Within r²SCAN with spin–orbit coupling + Boltzmann transport with a constant mean free path, Hf2GaSb3 (P-4m2) (r2SCAN structure) (remark: the same calculation in r2SCAN missed its lab check; the mean Hall coefficient's sign depends on the scattering that is assumed; so anisotropic that a polycrystal's value can lie far from the mean) is found to have a normal Hall coefficient at 295 K (low field along a, negative for n-type conduction) of 3.09 ×10⁻¹⁰ m³/C, a normal Hall coefficient at 295 K in a weak magnetic field parallel to c (negative for n-type conduction) of 2.53 ×10⁻¹⁰ m³/C and a directional mean of the ordinary Hall coefficient for ωcτ ≪ 1 at 295 K (RH < 0 for electrons) of 2.90 ×10⁻¹⁰ m³/C.
Within HSE06 on r²SCAN+rVV10 geometries, rock salt AlN with In on 16.7% of the cation sites (stress-free, one quasi-random Al40In8N48 cell) (remark: the same calculation in r2SCAN+rVV10 missed its lab check) is found to have an energy referenced to the wurtzite polymorph of 496.4 meV per formula unit.
The reaction Si-O + H2 → Si-H + H-O of one molecule with one Si-O bond in organosilicate glass (SiCOH) with CH3/Si = 1 (Si22C22O33H66 model) (for one 1.64 Å Si–O bond selected for low transition-state energy, attacked Si coordinated by 2 O and 2 C, leaving O by 2 Si, Si–O–Si angle 137°) was studied in r²SCAN on r²SCAN+rVV10 geometries (remark: the same calculation in r2SCAN+rVV10 missed its lab check on reaction energies; the glass is a bond-switching model), where its energy of the product minus that of the free molecule plus the empty glass equals 1.45 eV.
Within DFT-r2SCAN, a Ga atom (bonded to 4 O and 1 H; to 4 O without the defect; 1.83 Å from the defect) at interstitial H (charge -1; as H on metal; nearest metals Ga at 1.7 Å, Ga at 1.8 Å, Ga at 2.3 Å, Ga at 2.8 Å and In at 3.3 Å) in amorphous indium gallium oxide with an atomic In:Ga ratio of 1:5 (remark: such values missed their lab check; a learned potential made the glass; usually not the lowest form at this charge) is found to have a ⁷¹Ga NMR quadrupolar coupling parameter C_Q of -18.5 MHz and a quadrupolar asymmetry of 0.31.
Within r²SCAN on HSE06 geometries, a pair made of substitutional Ga and substitutional Zn (Ga_Si–Zn_Si) in diamond cubic elemental silicon (charge 0, spin 1/2, about Cs symmetry, nucleus: Si with 1 Zn at 2.32 Å and 3 Si at 2.33 to 2.36 Å, 4.06 Å from the atom with the most spin) (remark: probably depends on the cell's size; rough, as it's sensitive to the k-mesh; the isotropic part lacks core polarization) is found to have an isotropic ²⁹Si hyperfine parameter A_iso of 8.32 MHz and a silicon-29 dipolar hyperfine coupling constant (A∥ − A_iso)/2 of -1.36 MHz.
Within vdW-DF2, O2 adsorbed on bare θ-TaN(0001), ending in Ta (coverage 1.12 per nm², reacted: split into 2 × O (on Ta), 1 O-O bond opened) (remark: the same calculation in r2SCAN+rVV10 missed its lab check; the surface is metastable, as it has a lower form) is found to have a reactive chemisorption energy, gas-phase reference (negative = exothermic) of -10.91 eV.
Ti-O bond breaking by H2O, with assistance from NH3, in the water-solvated Ti(OH)3-OTi(OH)3 cluster model of TiO2 (3 additional explicit water molecules, 1 M etchant, hydrolysis) was studied in PBE0-D3(BJ)/SMD//B3LYP-D4 (remark: this method missed its lab check; the change with temperature is unreliable; the metal has fewer neighbors than in many solids, so may react far more easily than its film; the metal may hold too few waters; ωB97M-V's barriers on metals are below measured ones; forms with a further bridge, which can be much lower, were left out), where its log10 of the per-bond transition state theory rate in s⁻¹ at 80 °C in 1 M etchant equals 6.1.
a supported Mo5 cluster on low-cristobalite SiO2(101) covered with OSiMe3 at 2.4 groups/nm² and OH at 2.4 groups/nm² (lowest-energy structure found, unreacted with the surface) was studied in r²SCAN+rVV10 (remark: this method missed its lab check; may include a change of the surface itself; an atom lies within the surface; rests on an intact structure that is metastable against reacting with the surface), where its excess energy per atom relative to the bulk metal equals 3.29 eV, its average binding energy per atom of the supported cluster, free-atom reference (positive = bound) equals 2.70 eV and its energy to split into supported clusters of 3 and 2 atoms equals 4.25 eV.
Within DFT-PBEsol, polar orthorhombic (Pca21) HfO2 with Ce on 6.25% of the cation sites ((111) film at -2% biaxial strain, one quasi-random Hf30Ce2O64 cell, uniform polarization reversal through the tetragonal structure) (remark: the same calculation in r2SCAN+rVV10 missed its lab check; the tetragonal structure is distorted; real films switch at far lower fields) is found to have an intrinsic coercive field from the maximum slope of the switching path, forward of 23.7 MV/cm and an intrinsic coercive field from max. dE/dP along the path, backward switching of 14.8 MV/cm.
Within ωB97M-V//ωB97X-D3(BJ), electron-impact ion-pair formation from gas-phase SiF2ClI giving SiFClI⁺ and F⁻ (remark: not checked against measurements) is found to have a 0 K thermochemical limit for the reaction of 11.03 eV.
TiO2 (anatase, 8 f.u.) with Ti partially replaced by 1 Y and 1 P (stress-free monoclinic cell (Cm), most stable ordering examined, axes of the anatase prototype with a ≤ b, constant-strain values for one domain at 0 K) was studied in r²SCAN+rVV10 with PBEsol's Born charges and ε∞ (remark: this method missed its lab check; the anatase cell is partly reconstructed), where its large-signal εr (E ∥ b, ±1 MV/cm) equals 35.2, its b-axis induced polarization at E = 1 MV/cm (stiffer bias polarity) equals 3.02 μC cm⁻², its dielectric energy density at 1 MV/cm applied in the less easily polarised sense of the b axis equals 1.50 J/cm³, its induced dipole moment per unit volume at 1 MV/cm along the dielectrically softer sense of b equals 3.03 μC cm⁻² and its energy-storage density W at E = 1 MV/cm (E ∥ b, softer polarity) equals 1.51 J/cm³.
Within DFT-r2SCAN, S substituting for Ti at the (101) twin boundary in C54 TiSi2 (1.24 solute atoms per nm², with a the shortest axis and c the longest) is found to have a smallest distance between an sulfur atom and any silicon atom of 2.15 Å, a smallest distance between an sulfur atom and any titanium atom of 2.61 Å, a Bader charge qB of the S impurity of -1.47 e and a grain boundary expansion relative to the clean boundary, measured along the boundary normal of 0.06 Å.
Within PBEsol (partly with r²SCAN force constants) + T-matrix and Boltzmann transport, a Li interstitial defect (Li_i) in monoclinic gallia (q = +1, defect density 1×10²⁰ cm⁻³, without phonon-carrier scattering, orientational average) (remark: the same calculation in r2SCAN missed its lab check on dopants that give free carriers; the defect's scattering is probably a little low) is found to have a κL (300 K, boundary MFP 20 nm) of 5.24 W m⁻¹ K⁻¹, a κL (300 K, boundary MFP 100 nm) of 8.21 W m⁻¹ K⁻¹ and a κL (300 K, boundary MFP 1000 nm) of 12.2 W m⁻¹ K⁻¹.
Within r²SCAN with a full core hole, an O atom (neighbours Ga at 1.87 Å (which has 5 O), In at 2.18 Å (5 O), In at 2.25 Å (6 O), In at 2.30 Å (5 O)) in amorphous In-Ga-Zn oxide (In:Ga:Zn = 3:1:1) (defect-free, quenched sample 3, 1 eV broadening, energy scale calibrated to ZnO's measured peak) (remark: such values missed their lab check; a learned potential made the glass) is found to have an O K-edge XANES onset energy at σ = 0.25 Mb of 532.10 eV, a center of mass of the O K-edge XAS spectrum between 528 and 548 eV of 538.38 eV, a photon energy of the 1st of 3 absorption maxima at the oxygen K edge of 535.5 eV, an E_peak (O K-edge XAS, 2nd of 3 peaks) of 538.5 eV and a photon energy at the 3rd of 3 O K-edge absorption maxima of 547.2 eV.
Within optB88-vdW//rev-vdW-DF2, cyclo[C(CHCH)CCHCHCH]* + * → cyclo[C(CCH)CCHCHCH]* + H* over Rh(211) (remark: not checked against measurements) is found to have a reaction energy E_rxn, non-interacting separate adsorbates of -0.14 eV.
Mg-doped monoclinic HfO2 (P21/c) with Mg on 3.12% of cation sites and charge-compensating vacancies on 1.56% of O sites (Hf31MgO63 SQS supercell, one configuration, matched to the polar phase's (001) plane at +3% biaxial strain, own lowest-energy orientation) was studied in HSE06 on r²SCAN+rVV10 geometries (remark: not checked against measurements), where its calculated bandgap (counting any defect levels) equals 5.64 eV.
Within HSE06-D3(BJ)//r²SCAN+rVV10, the reaction [C2H5O]* + Mo(PhEt)2 → [C2H5O]Mo(PhEt)* + PhEt (Mo(PhEt)2 = bis(ethylbenzene)molybdenum) at a full inhibitor layer of ethanol (bound by EtOH + OH* → C2H5O* + H2O; 5.4 per nm²) on OH-terminated amorphous Al2O3 (7.2 OH nm⁻²) (1.11 nm² periodic slab model) (remark: not checked against measurements; one patch of a glass that a learned potential made; the separated products may be too high; the slab has a lower form) is found to have an overall reaction energy, separated reactants to separated products of 2.11 eV.
C on the B site (C_B) in zinc-blende boron nitride (spin-1/2 defect with charge 0 in a roughly C_3v configuration) was studied in PBEsol on HSE06 geometries (remark: this charge is never the stable one), where its total spin-up minus spin-down population of the B atoms equals 0.26 electrons, its total spin-up minus spin-down population of the C atoms equals 0.44 electrons and its total spin-up minus spin-down population of the N atoms equals 0.30 electrons.
Within r²SCAN+rVV10//rev-vdW-DF2, atomic H adlayer on Mo(111) (periodic surface cell of 1.2 square nanometres) (remark: at best metastable in rev-vdW-DF2) is found to have an integral formation energy per adsorbate at 23.3 nm⁻², referred to gaseous H2 of -0.41 eV.
The reaction [C6H13S]* + HfCl4 → Cl* + [C6H13S]HfCl3 at a full inhibitor layer of hexanethiol (bound by HexSH + OH* → C6H13S* + H2O; 4.2 per nm²), less one molecule per cell, on OH-terminated amorphous HfO2 (6.7 OH nm⁻²) (1.19 nm² periodic slab model) was studied in ωB97M-V//r²SCAN+rVV10 (remark: not checked against measurements; in the adsorbed product the ligand only bridges to the surface; one patch of a glass that a learned potential made), where its reaction energy with the products still adsorbed, referenced to the separated reactants equals -1.48 eV.
Gd- and Ta-codoped o-Hf0.5Zr0.5O2 (Pca2₁), Gd at 12.5% and Ta at 12.5% of the cation sublattice (σ = 0, Hf12Zr12Gd4Ta4O64 SQS (one configuration), homogeneous P reversal through Pbcm, O anions traversing the metal planes) was studied in DFT-PBEsol (remark: the same calculation in r2SCAN+rVV10 missed its lab check; real films switch at far lower fields), where its intrinsic coercive field from the maximum slope of the switching path, forward equals 15.7 MV/cm and its intrinsic coercive field from max. dE/dP along the path, backward switching equals 16.5 MV/cm.
A Ga atom (bonded to 4 O; 3.79 Å from the defect) at an O vacancy holding two H (charge +2; as one H on metal and a hydroxyl; the missing O was bonded to 2 Ga and 1 Zn; nearest metals Ga at 1.9 Å, Ga at 2.0 Å, Zn at 2.9 Å, Ga at 3.3 Å and Ga at 3.3 Å) in amorphous In-Ga-Zn oxide (In:Ga:Zn = 1:3:2) was studied in DFT-r2SCAN (remark: such values missed their lab check; a learned potential made the glass), where its ⁷¹Ga NMR quadrupolar coupling parameter C_Q equals -9.0 MHz and its quadrupolar asymmetry equals 0.35.
Rh on the Ga site (Rh_Ga) in monoclinic indium gallium zinc oxide (P2/m) (Ga and Zn ordered in rows, charge +1, spin 1/2, about Cs symmetry, nucleus: Zn with 4 O at 1.96 to 2.06 Å, 3.42 Å from the atom with the most spin, mean of 2 alike) was studied in DD-PBE0 on HSE06 geometries, where its quadrupole coupling constant of ⁶⁷Zn equals 17.3 MHz and its N↑ − N↓ in the atom's Voronoi cell equals 0.006 electrons.
Within rev-vdW-DF2, a single substitutional Mg impurity in the surface plane of Pt(111) (remark: this method missed its lab check on pure metals) is found to have an E_f(Mg_Pt) with respect to solid Mg and Pt of -2.41 eV and a segregation energy E_seg with respect to the same type of site at a depth of 4.6 Å (negative if this site is favoured) of 0.08 eV.
Within PBEsol ΔSCF on HSE06 geometries, a Ge atom (bonded to 2 Si at 2.41 to 2.47 Å and 1 Ge at 2.50 Å; 0.0 Å from the defect's centre; 1.0 Å into the Si0.5Ge0.5 from the interface) at a Ge dangling bond (backed by two Si and one Ge) (charge -1; 1.0 Å into the Si0.5Ge0.5 from the interface) in a stack of SiO2 on unstrained Si0.5Ge0.5(001) (remark: atoms' shifts narrowly missed their lab check; one small model of the interface; the alloy is an ordered stand-in) is found to have a Ge 2p BE shift (reference: mean line position inside defect-free Si0.5Ge0.5) of -1.24 eV, an initial-state component of the Ge 2p binding-energy shift, referenced to the average peak position inside the pristine Si0.5Ge0.5 of -1.27 eV and a core-hole relaxation part of the Ge 2p chemical shift with respect to the mean line inside the defect-free Si0.5Ge0.5 of 0.03 eV.
a supported Ru_3 cluster on bare m-ZrO2(-111) (prior to any reaction with the substrate) was studied in rev-vdW-DF2 (remark: the same calculation in r2SCAN+rVV10 missed its lab check; its magnetic state differs between methods; the flat form isn't level), where its energy of the heaped or upright form less the flat-lying form equals 0.45 eV.
Within r²SCAN+rVV10, w-Al0.75Sc0.25N:Gd with Gd at 16.7% of cation sites (0 GPa, Al28Sc12Gd8N48 quasirandom supercell, single configuration) (remark: this method missed its lab check) is found to have a kt² of 17.6 %.
one carbon atom incorporated on the nickel sublattice of NiSi at 1.7 Å below the Ni/Si-terminated (111) face (axis convention b < a < c, C relaxes away from the substitutional site) was studied in rev-vdW-DF2 (remark: this method missed its lab check on pure metals), where its substitutional defect formation energy E_f (μ_C from gas-phase CH4 minus 2 H2, μ_Ni from the ferromagnetic elemental solid) equals 3.57 eV and its segregation energy E_seg with respect to the same type of site at a depth of 4.0 Å (negative if this site is favoured) equals -0.38 eV.
An O atom (bonded to 4 In at 2.17 to 2.33 Å) in a-In–Ga–Zn–O with cation ratio In:Ga:Zn = 4:1:1 (pristine, quenched model 1) was studied in r²SCAN with semicore states (remark: such values missed their lab check; a learned potential made the glass), where its ¹⁷O quadrupolar coupling constant C_Q equals 2.41 MHz.
Within HSE06 on r²SCAN geometries, an O atom (bonded to 3 In and 1 Ga; to 2 In and 1 Ga without the defect; 3.36 Å from the defect) at an O vacancy holding two H (charge +2; as one H on metal and a hydroxyl; the missing O was bonded to 2 In and 1 Ga; nearest metals Ga at 1.9 Å, In at 2.3 Å, In at 2.3 Å, Ga at 3.6 Å and In at 3.7 Å) in amorphous indium gallium oxide with an atomic In:Ga ratio of 1:1 (remark: such values missed their lab check; a learned potential made the glass) is found to have a ¹⁷O quadrupolar coupling constant C_Q of -1.94 MHz.
the aqueous half-reaction [Cu(CN)(H2O)4]⁺ + e⁻ ⇌ [Cu(CN)(H2O)3] + H2O (ligand, in any protonation state: cyanide) was studied in LC-ωPBE-D3(BJ)/SMD//B3LYP-D4 with no outer waters and a literature proton hydration energy (remark: the same calculation in ωB97M-V/SMD missed its lab check; the method's mean absolute error on like measurements is 0.44 V), where its standard electrode potential relative to the standard hydrogen electrode (SHE) equals 0.92 V.
an O vacancy near the interface between amorphous Al2O3 and bixbyite In2O3(001), Al2O3 on top (4.8 Å into the bixbyite In2O3 from interface 2, total charge 0, reaction: the O vacancy + H2 → 2 H on its cations) was studied in HISS (remark: one path at one site in one model; not checked against measurements), where its energy of the initial state with respect to the neutral site plus free H2 equals 1.35 eV, its energy of the transition state with respect to the neutral site plus free H2 equals 2.06 eV and its ΔEFS vs. neutral site + H2(g) equals 0.33 eV.